- amorphous In-Ga-Zn oxide (In:Ga:Zn = 2:1:3), O atom (bonded to 2 In and 2 Zn; 2.32 Å from the defect) at interstitial H (charge -1; as a hydroxyl; nearest metals Zn at 2.4 Å, Zn at 2.6 Å, In at 2.7 Å, In at 2.7 Å and Zn at 2.8 Å): LAK on r²SCAN geometries (remark: such values missed their lab check; a learned potential made the glass; it may ionize in a larger cell; metals trap two of the electrons, and in HSE06 such forms are almost never as stable as charge +1; includes a lasting rearrangement of the glass) quadrupole coupling C_Q of ¹⁷O 2.59 MHz
- amorphous InGaZnO$_4$ with a low mass density of 5.24 g cm⁻³, O atom (bonded to 1 In, 2 Ga and 1 Zn at 1.89 to 2.31 Å), defect-free, quenched sample 5: r2SCAN meta-GGA (remark: such values missed their lab check; a learned potential made the glass) quadrupole coupling C_Q of ¹⁷O 2.71 MHz, field-gradient asymmetry η 0.13